According to r2SCAN+U, trigonal LaFeGe<sub>2</sub>O<sub>7</sub> (P3<sub>1</sub>21) has a formation energy of -2.28 eV/atom.
At the r2SCAN+rVV10 level, Gd3NTe3 (Cmce) shows a shear modulus of 20 GPa and a tensile modulus of 55 GPa.
According to DFT (r2SCAN), Ni2RuSi3 (Pmm2) (remark: the magnetic order is undecided) has a magnetic moment of 0.04 μ_B/atom.
According to HSE06, as a correction to r2SCAN, a (01-11)-oriented surface of trigonal Li<sub>2</sub>SrO<sub>2</sub> (P-3m1) has a HSE06 E<sub>vac</sub> − E<sub>VBM</sub> at the most stable surface of 4.62 eV and an E<sub>vac</sub> − E<sub>C</sub> (HSE06) of -1.18 eV.
According to r2SCAN+rVV10, cubic Pb<sub>4</sub>Ru<sub>4</sub>O<sub>13</sub> (F-43m) has a formation energy of -1.31 eV/atom.
At the DFT (r2SCAN) level, monoclinic GeAs (C2/m) shows a shear modulus of 14 GPa and a tensile modulus of 34 GPa.
At the RPBE level, a (001)-oriented surface of tetragonal MnCo (P4/mmm) shows an E<sub>ads</sub>(H) from RPBE of -0.18 eV.
According to the study of a defect (r2SCAN, against HSE06's band edges), an interstitial H atom (H<sub>i</sub>) in monoclinic NaSrBO<sub>3</sub> (P2<sub>1</sub>/c) has a defect formation energy E<sub>f</sub> (E<sub>F</sub> at midgap, most favorable chemical potentials) of 1.45 eV.